We ran rev-vdW-DF2 on a single Sn-for-Mo substitution 3.1 Å under the terminating Si plane of tetragonal MoSi₂(112) (remark: metastable, as a structure with a displaced host atom lies lower) and found that its height of the tin atom over the uppermost atoms of the pristine surface is -2.69 Å, its Sn off-centering distance is 0.39 Å, its closest tin–silicon contact distance is 2.76 Å, its closest tin–molybdenum contact distance is 2.96 Å, its net Bader charge of Sn is 0.33 e and its maximal displacement magnitude among host atoms is 1.10 Å.
When a single Co adatom at a type-A step edge (square microfacet) of Ni(111) is calculated with RPBE, the closest Ni contact distance at the base of the step is 2.33 Å, the net Bader charge at the bottom of the step is 0.17 e and the unsigned Hirshfeld atomic spin moment at the foot of the step is 2.12 μ_B.
We ran r2SCAN+rVV10 on the reaction [C4H10O3Si]H* + RuO4 → [C4H10O3Si]ORuO2(OH)* at a full inhibitor layer of butyltrihydroxysilane (bound by Si(nBu)(OH)3 → SiC4H11O3* + H*; 2.8 per nm²) on methylated amorphous SiO₂ with 2.8 Si-CH₃/nm² and 1.4 OH/nm² (model of SiOCH) (1.45 nm² surface unit cell) (remark: an unconfirmed saddle; one patch of a glass that a learned potential made; the slab may have a lower form) and found that its net Bader charge of the reacting C atom at the TS is -0.77 e and its net Bader charge of the reacting H atom at the TS is 0.39 e.
When F_i in the W(110)/a-Al₂O₃/W(110) stack with 6.2 excess O per nm² (1.8 Å from the outermost electrode layer at interface 1, areal density 8.8×10¹³ cm⁻²) is calculated with LAK (remark: one site in one model; unstable Bader basins), the Bader electron transfer from the defect to the electrode is -0.62 and the QTAIM atomic charge of F is -0.83 e.
We ran r2SCAN+rVV10 on a surface Ir atom (bonded to 9 Ir, and to C of the adsorbate; 1.1 Å below the adsorbate-free surface's top heavy atom) beside intact adsorbed RuCp2 on Ir(111) with one fcc-bound O atom per four top-layer Ir atoms (2×2 periodicity) (surface coverage 0.98 nm⁻²) (remark: partly dissociated, with a bond stretched by over 18%) and found that its length of the shortest iridium–iridium bond is 2.72 Å, its maximum Ir–Ir bond length is 2.78 Å and its distance from surface Ir to the bonded C atom of the adsorbate is 2.10 Å.
We ran r²SCAN on an O atom (bonded to 1 In, 1 Ga and 2 Zn; 3.15 Å from the defect) at interstitial H (charge -1; as H on metal; nearest metals In at 1.9 Å, In at 2.1 Å, In at 2.9 Å, In at 3.2 Å and In at 3.7 Å) in amorphous In-Ga-Zn oxide (In:Ga:Zn = 3:1:1) (remark: not checked against measurements; a learned potential made the glass; usually not the lowest form at this charge; includes a lasting rearrangement of the glass; without the cell's charged background, about 0.2 eV higher per unit of positive charge; with the core hole its sign may differ) and found that its initial-state O 1s binding energy relative to the average for oxygen in the defect-free film is -0.42 eV and its initial-state O 1s core-level binding energy shift relative to the same atom in the defect-free structure is -0.20 eV.
We ran PBEsol on an ordered alloy formed by replacing 1 out of every 8 Ga atoms with Be in gallium(III) arsenide (GaAs) (space group F-43m, #216) (F-43m Ga₇BeAs₈ cell, zero net charge, [111] tensile loading, transverse and shear stresses relaxed) (remark: not checked against measurements; earlier instabilities weren't tested) and found that its ideal strength in tension (first peak of the true stress vs. strain curve) is 12.8 GPa, its engineering strain at the peak of the tensile stress–strain curve is 15 % and its Δσ_ideal/σ_ideal(pure host) is -0.8 %.
When the reaction HCN* → CH* + N* on Ru(0001) is calculated with rev-vdW-DF2 (remark: not checked against measurements), the ΔrE for separately adsorbed species is -1.10 eV.
We ran ωB97M-V//ωB97X-D3(BJ) on the gas-phase dissociation InMe(OH)⁻ → InMe + OH⁻ (remark: not checked against measurements) and found that its fragmentation energy at 0 K is 2.38 eV.
We ran optB88-vdW//rev-vdW-DF2 on CdCl2-type NiCl2 (space group R-3m) (remark: not checked against measurements; open d shells are described poorly without a U) and found that its harmonic-phonon reaction free energy for formation from solid Ni and Cl₂ gas (200 °C, 1 bar) is -0.591 eV atom⁻¹, its harmonic-phonon reaction free energy for formation from solid Ni and Cl₂ gas (300 °C, 1 bar) is -0.539 eV atom⁻¹ and its harmonic-phonon reaction free energy for formation from solid Ni and Cl₂ gas (400 °C, 1 bar) is -0.487 eV atom⁻¹.
We ran r2SCAN ΔSCF on r2SCAN+rVV10 geometries on a C atom (in C2H6Ga; bonded to 3 H and Ga) of the adsorbed product of the step GaMe3 → GaMe2* + Me* on bare Mo(110) (coverage 0.89 per nm²) (remark: its lab check passed, but had no case like this; the product may have lower forms) and found that its C 1s core-electron binding energy (CEBE) from EF on a scale anchored to one measured line is 283.44 eV.
When the H interstitial paired with substitutional F on the O site (Hᵢ–F_O) in monoclinic hafnia (space group P2₁/c, #14) (global-minimum configuration found for each charge state) is calculated with DD-r2SCAN (remark: not checked against measurements), the ΔV_rel (q = -2, EF = EV) is 8.1 Å³, the ΔV_rel (q = -2, EF = EC) is 5.6 Å³, the dE_f/dε_∥ ((001) biaxial strain, tension positive, charge state -2, EF = E_VBM) is -198 meV/% and the dE_f/dε (uniaxial stress ∥ [100], tensile ε > 0, q = -2, EF = E_VBM) is -150 meV/%.